When Mg3Cd3Se2Te4 in P3m1 is calculated with r²SCAN, the bulk modulus B0 is 42 GPa. When trigonal TiSn2NbS8 in P3m1 is calculated with rVV10, the bulk modulus B0 is 40 GPa. We ran GGA-PBEsol on Co2Au6Ni in Fmmm and found that its net magnetization is 0.44 Bohr magnetons per atom. When tetragonal Y2TiIr3 in P4/mmm is calculated with r²SCAN, the bulk modulus B0 is 163 GPa.